Calculated properties

1. amorphous indium zinc oxide with an atomic In:Zn ratio of 1:5, Zn atom (with a share of the trapped electrons; neighbours O at 1.98, 2.06 and 2.09 Å; nearest metal Zn at 2.60 Å; 1.67 Å from the defect) at an O vacancy (charge 0; the missing O was bonded to 1 In and 3 Zn; nearest metals Zn at 1.7 Å, Zn at 1.7 Å, Zn at 1.7 Å, In at 2.5 Å and In at 3.4 Å): LAK on r2SCAN geometries (remark: such values missed their lab check; a learned potential made the glass) quadrupole coupling C_Q of ⁶⁷Zn 15.5 MHz, field-gradient asymmetry η 0.56
2. amorphous indium gallium oxide with an atomic In:Ga ratio of 1:5, O atom (bonded to 1 In and 3 Ga; to 1 In and 2 Ga without the defect; 3.77 Å from the defect) at an O vacancy with two H 4.0 and 5.8 Å away (charge +2; as one H on metal and a hydroxyl; the missing O was bonded to 3 Ga; the metals nearest to the vacant site are Ga at 2.1 Å, Ga at 2.2 Å, Ga at 2.6 Å, Ga at 2.8 Å and Ga at 3.0 Å): HSE06 on r2SCAN geometries (remark: such values missed their lab check; a learned potential made the glass; includes a lasting rearrangement of the glass; the sign means little, as η is near 1) quadrupole coupling C_Q of ¹⁷O 2.09 MHz
3. (101)-oriented alpha-cristobalite SiO2 with a silanol number of 4.9 OH/nm2 (all single silanols), reaction O-Si(SiCl3)Cl(OH)* + H2O → O-Si(SiCl3)(OH)2* + HCl (co-reactant's ligand exchange; following O-H* + Si2Cl6 → O-Si(SiCl3)Cl2* + HCl and then O-Si(SiCl3)Cl2* + H2O → O-Si(SiCl3)Cl(OH)* + HCl; the grafted Si is bonded to one O of the surface; SiCl3 = trichlorosilyl), 1.63 nm² cell: r2SCAN+rVV10 (remark: charges from the smooth valence density) Bader charge of the reacting Si atom at the transition state 2.50 e, Bader charge of the reacting Cl atom at the transition state -0.72 e
4. clean wurtzite ZnO(10-10), ordered monolayer of the amine C10H6F17N (R-NH2 → RNH2*, R = 1H,1H,2H,2H-perfluorodecyl), 2.98 molecules per nm², 1 per cell: BEEF-vdW on rev-vdW-DF2 geometries (remark: not checked against measurements) reaction energy per molecule (from the uncoated surface and the gas, negative if favourable) -2.08 eV
5. 3C-SiC(001) (2×1), H-covered apart from the site, reaction H2(g) + Cl* → H* + HCl(g) (exchange with a surface group; the two bonds swap partners) at a surface Si atom, a neighbouring Si bears H, 1.52 nm² cell: RPBE//r2SCAN+rVV10 (remark: not checked against measurements) adsorption energy before reaction (negative if bound) 0.01 eV, reaction energy (from the separated reactants to the separated products) 0.52 eV, reaction energy (from the separated reactants to the adsorbed products, before desorption) 0.59 eV, desorption energy of the gaseous product -0.07 eV
6. wurtzite-type GaN with magnesium substituted on 12.5% and tin on 12.5% of the cation sites, stress-free, one quasi-random Ga36Mg6Sn6N48 cell, uniform polarization reversal through the layered hexagonal structure: r2SCAN+rVV10 (remark: this method missed its lab check; real films switch at far lower fields) intrinsic coercive field from the path's steepest slope (forward) 32.8 MV/cm, intrinsic coercive field from the path's steepest slope (backward) 32.9 MV/cm
7. reaction TaBr5* + H* → TaBr4* + HBr* on Al-terminated Al3Ta(110) precovered with 17.2 H per nm², 1.4 nm² cell: rev-vdW-DF2 (remark: this method missed its lab check on clean surfaces' barriers; the surface itself rearranges; the layer rearranges into a higher form than its reference, and a lower one may exist; it may split as it lands; the barrier may be too high, as the path starts above the reactants' lowest state; close to its periodic image, so may depend on the cell's size; the search may have missed a lower arrangement of the layer; may include a further rebuilding of the surface; the path's real top is probably higher; only an estimate, as no saddle converged) activation barrier from the separately adsorbed reactants 3.46 eV
8. ferroelectric orthorhombic (Pca2_1) Hf0.5Zr0.5O2(001) sandwiched between RuAl(110) electrodes under short-circuit conditions, 8 cation planes thick, ordered alloy, CsCl-type RuAl strained to fit the film, abrupt single-domain model, polarization counted from cubic fluorite, with 1 O removed for each outermost cation at its top interface, polarized away from the top interface: PBEsol on r2SCAN+rVV10 geometries (remark: not checked against measurements) shift of the top interface's electron barrier from the stoichiometric interface's -0.14 eV
9. interstitial Bi in amorphous Ni50Ta50, relaxed from the largest voids, mean over sites: RPBE on r2SCAN geometries (remark: the same calculation in r2SCAN missed its lab check; a learned potential made the glass; single hops understate the barrier to diffusion) barrier of the easiest single hop 1.48 eV
10. rutile TiO2 (P42/mnm), Hg on Ti's site, net spin 0 μB at charge 0 and 1 μB at charge -1, in a metastable form at charge 0: HISS (remark: one charge is never the lowest (negative U); depends on the cell's size; such values missed their lab check) emission width at 0 K (electron capture at charge 0) 0.68 eV
11. zirconium boride (No. 191), vacancy-mediated yttrium diffusion, on Zr's site, paired with a vacancy of Zr: r2SCAN Bader charge of Y (in the lowest state) 1.56 e, magnetic moment of Y (in the lowest state) 0 μB, relaxation volume (in the lowest state) 1.1 Å³, shortest Y-B distance (in the lowest state) 2.57 Å, shortest Y-Zr distance (in the lowest state) 3.17 Å
12. gas-phase dissociation Hf(OMe)3(OSiMe3)⁻ → Hf(OMe)3 + OSiMe3⁻: ωB97M-V//ωB97X-D3(BJ) (remark: not checked against measurements; the ion is at best metastable) dissociation energy at 0 K 2.46 eV
13. diffusion of the pair of substitutional Al and a vacancy on Si sites along the (211) twin boundary in C11b WSi2: r2SCAN (remark: not checked against measurements) migration barrier (along [1-20]) 1.67 eV, migration barrier (along [21-5]) 1.67 eV, migration barrier in the easiest direction minus the bulk's 1.01 eV
14. the reaction Ru(cyclo[CCHCHCHCH])* → Ru* + cyclo[CCHCHCHCH]* on Ru(10-15): harmonic transition-state theory on r2SCAN+rVV10//rev-vdW-DF2 (remark: the same calculation in rev-vdW-DF2 missed its lab check on barriers; an adsorbate's ring lies on the surface, and has nearly left its metal) log10 of the forward rate constant in s⁻¹ (200 °C) 2.7, log10 of the forward rate constant in s⁻¹ (300 °C) 4.5, log10 of the forward rate constant in s⁻¹ (400 °C) 5.7
15. V_Al near the interface of coherently strained Al0.5Ga0.5N on GaN(0001), 6.0 Å into the Al0.5Ga0.5N from interface 2, the N face, (000-1), of GaN against Al0.5Ga0.5N, at a site bonded to 4 N: HSE06 (remark: one site in one model; one charge is only metastable; the defect moves or rebonds away from this site; not converged with the cell's size; this method missed its lab check) transition level above valence band of GaN (+4/+3) -0.15 eV, transition level below conduction band of GaN (+4/+3) 3.36 eV, transition level above valence band of Al0.5Ga0.5N (+4/+3) 0.32 eV, transition level below conduction band of Al0.5Ga0.5N (+4/+3) 3.83 eV
16. wurtzite AlN (P63mc), interstitial N, charge +3, Cs symmetry: r2SCAN bond length N-N (at the defect) 1.129 Å, net spin moment 0 μB